DFT results

Mg2Ti4CN (P-3m1, trigonal) | PET-OMAD-S (machine-learned potential) | volume 14.6 Å³ per atom
CoVO3F (Cmc21) | PBE+U | energy of formation -2.04 eV per atom
InFeB2O6 (R-3, rhombohedral), spins parallel | PBEsol | lattice constant a 4.752 Å | lattice constant c 14.91 Å | density 4.924 g/cm³ | mean distance to the nearest neighbour 1.526 Å
C3BrN (P21/m, monoclinic), at 4 GPa | PBEsol+D3(BJ) | calculated smallest direct gap 3.144 eV